r2SCAN predicts that triclinic K₂MgMo₂O₈·2H₂O in P-1 has a strongest infrared line wavenumber of 3425 cm-1, an intensity of the strongest infrared line of 4722 km/mol, a sum of IR intensities of 15903 km/mol and a wavenumber of the highest-lying longitudinal polar phonon of 3481 cm-1.
r²SCAN+U and HSE06 predicts that Ba7MnFe6F34 in C2/m has a strongest infrared line wavenumber of 444 cm-1, an intensity of the strongest infrared line of 1757 km/mol, a sum of IR intensities of 13904 km/mol and a wavenumber of the highest-lying longitudinal polar phonon of 584 cm-1.
r2SCAN gives SnGe2Si in I-42d a strongest infrared line wavenumber of 351 cm-1, an intensity of the strongest infrared line of 13.1 km/mol, a sum of IR intensities of 65.4 km/mol and a wavenumber of the highest-lying longitudinal polar phonon of 391 cm-1.
r²SCAN and HSE06 predicts that cubic AlCoCr₄S₈ in F-43m has a strongest infrared line wavenumber of 423 cm-1, an intensity of the strongest infrared line of 2375 km/mol, a sum of IR intensities of 4822 km/mol and a wavenumber of the highest-lying longitudinal polar phonon of 447 cm-1.
r2SCAN gives beta-Zn2V2O7 in C2/m a strongest infrared line wavenumber of 627 cm-1, an intensity of the strongest infrared line of 3364 km/mol, a sum of IR intensities of 13906 km/mol and a wavenumber of the highest-lying longitudinal polar phonon of 1010 cm-1.
r2SCAN gives trigonal N₂TiZn in P3m1 a strongest infrared line wavenumber of 246 cm-1, an intensity of the strongest infrared line of 5846 km/mol, a sum of IR intensities of 8943 km/mol and a wavenumber of the highest-lying longitudinal polar phonon of 742 cm-1.
r²SCAN+U and HSE06 predicts that triclinic FeGeNi₂O₆ in P1 has a strongest infrared line wavenumber of 527 cm-1, an intensity of the strongest infrared line of 1115 km/mol, a sum of IR intensities of 7397 km/mol and a wavenumber of the highest-lying longitudinal polar phonon of 724 cm-1.
r2SCAN gives Ruddlesden–Popper LaLiO₄Ti a strongest infrared line wavenumber of 299 cm-1, an intensity of the strongest infrared line of 2578 km/mol, a sum of IR intensities of 8607 km/mol and a wavenumber of the highest-lying longitudinal polar phonon of 886 cm-1.